rev-vdW-DF2 run on HN(CH3)2 on Mo(110) finished: change in zero-point energy upon adsorption = 0.05 eV, net adsorbate charge (Bader partitioning of the electron density) = 0.00 e, work function shift on adsorption at 1 adsorbate per 1.12 nm² = -0.86 eV, highest harmonic vibrational frequency of the adsorbate = 3277 cm-1